The (001) face of epsilon-dititanium nitride in P4$_2$/mnm, #136 (4.6 Å slab) was studied in RPBE, where its work function equals 2.71 eV.
A (010) surface slab of Ni1 Pt1 Si2 (around 12 Å in thickness, indices relative to the ordered structure's axes) was studied in PBEsol, where its work function equals 4.79 eV.
Within PBEsol, the (100) face of C1 N1 Zr2 in P4/nmm, #129 (8.2 Å slab) is found to have a work function of 3.04 eV.
A Sc atom occupying a Mo lattice site in a sheet of Mo1 S3 Se1 W1 (16.7% Sc-doped) was studied in PBEsol (remark: doubtful), where its work function equals 5.73 eV.
Within PBE, Al substituting for Ge (site 2 of 2) in a sheet of GeAsSe (1 in 8) is found to have a work function of 5.51 eV.
Within LDA, a (111) surface slab of Al (aluminum) (about 12 Å thick, with titanium in place of the outermost aluminum) is found to have a work function of 4.60 eV.
Within WC, the (010) surface of TiNbSiGe in Cm (7.2 Å film) is found to have a work function of 4.24 eV.
Within PBEsol, the (010) surface of Pt5NiSi3 in Amm2 (5.6 Å film) is found to have a work function of 5.27 eV.
Within optB88-vdW, an isolated sheet of As1 I1 Pd1 Pt1 in R3m, #160 (3L) (remark: doubtful) is found to have a work function of 4.96 eV.
An isolated sheet of orthorhombic silver(II) fluoride (layer count 1) was studied in r2SCAN+rVV10, where its work function equals 7.35 eV.
Within LDA, an isolated sheet of Bi3 Se4 in R$\bar{3}$m, #166 (layer count 1) is found to have a work function of 4.71 eV.
Within r2SCAN, a neutral Se vacancy defect in a sheet of Hf3 S4 Se2 (supercell size: 27 atoms) (remark: doubtful: the k-mesh, or the interpolation on it, may be too coarse) is found to have a work function of 4.78 eV.
The (100) face of As1 Ga1 Ni2 in Pmn2$_1$, #31 (6.9 Å slab) was studied in PBEsol, where its work function equals 4.75 eV.
Within PBEsol, the (100) face of tetragonal BaNi$_2$As$_2$ (8.2 Å slab) is found to have a work function of 3.71 eV.
The (100) surface of TiSi in Cmmm (9.0 Å film) was studied in PBEsol, where its work function equals 3.93 eV.
A (100) surface slab of Co1 Ni3 Si4 (around 8 Å in thickness, indices relative to the ordered structure's axes) was studied in PBE, where its work function equals 5.02 eV.
The (11$\bar{2}$0) face of C1 S1 Tl2 V1 in P$\bar{6}$m2, #187 (6.8 Å slab) was studied in r2SCAN+rVV10 (remark: doubtful), where its work function equals 3.42 eV.
The (010) surface of MnP-type ZrTe in Pnma (7.5 Å film) was studied in LDA, where its work function equals 4.08 eV.
Measurements on WN (phase not stated) find a work function of 5 eV. Within r2SCAN, the (11-20) surface of delta-WN in P-6m2 (7.1 Å film) is found to have a work function of 4.50 eV.
Experiment gives the (111) surface of W (Im-3m) a work function of 4.38 eV ((111) face, thermionic). Within PBE, the (111) surface of W in Im-3m (3.6 Å film) is found to have a work function of 4.15 eV.
The (110) surface of Fe2CoNi in P4/mmm (6.1 Å film) was studied in PBEsol, where its work function equals 4.97 eV.
Within optB86b-vdW, an isolated sheet of S8 Ta1 W3 in Cm, #8 (layer count 1) is found to have a work function of 5.83 eV.
Within MS2, the (110) surface of TaNbWC3 in I4mm (6.6 Å film) is found to have a work function of 3.74 eV.
Within PBE+D3, a (001) surface slab of MgO (magnesium oxide) (about 8 Å thick, with copper in place of the outermost magnesium) is found to have a work function of 5.20 eV.
The (100) face of As2 Cs1 Zr2 in I4/mmm, #139 (6.8 Å slab) was studied in PBE, where its work function equals 2.91 eV.
Within PBEsol, a (110) film of ScS (about 11 Å thick, with In for the outermost Sc) is found to have a work function of 3.69 eV.
Within PBE+D3(BJ), the (010) surface of Ba3Zn2As4 in C2/m (6.8 Å film) is found to have a work function of 3.14 eV.
Within PBE+D3(BJ), an isolated sheet of As1 Br1 Mo1 in R3m, #160 (4L) (remark: doubtful) is found to have a work function of 5.72 eV.
Within r2SCAN, the (010) surface of W2MoGeSi5 in Cm (9.1 Å film) is found to have a work function of 4.30 eV.
The (110) face of Fe1 Mn2 Ni1 in P4/mmm, #123 (4.0 Å slab) was studied in r2SCAN, where its work function equals 4.11 eV.
Within PBE, the (11$\bar{2}$0) face of Cu2 La1 in P6/mmm, #191 (6.4 Å slab) is found to have a work function of 2.88 eV.
As measured, CoSi (P213) has a work function of 4.87 eV (polycrystal). The (001) face of B20 cobalt monosilicide in P2$_1$3, #198 (4.4 Å slab) was studied in PW91, where its work function equals 4.67 eV.